First-principles data

CuAu2F8 (P21/c) by r2SCAN -> one-dimensional rms displacement of Cu atoms at 298 K 0.116 Å, one-dimensional rms displacement of Au atoms at 298 K 0.110 Å, one-dimensional rms displacement of F atoms at 298 K 0.143 Å
RbAuTe (Pmma) by r2SCAN+rVV10 -> one-dimensional rms displacement of Rb atoms at 298 K 0.170 Å, one-dimensional rms displacement of Au atoms at 298 K 0.149 Å, one-dimensional rms displacement of Te atoms at 298 K 0.147 Å
YFeO4 (I41/amd) by r2SCAN+U -> one-dimensional rms displacement of Y atoms at 298 K 0.076 Å, one-dimensional rms displacement of Fe atoms at 298 K 0.076 Å, one-dimensional rms displacement of O atoms at 298 K 0.105 Å
Ba2PtSe (R-3m) by r2SCAN+rVV10 -> one-dimensional rms displacement of Ba atoms at 298 K 0.111 Å, one-dimensional rms displacement of Pt atoms at 298 K 0.125 Å, one-dimensional rms displacement of Se atoms at 298 K 0.111 Å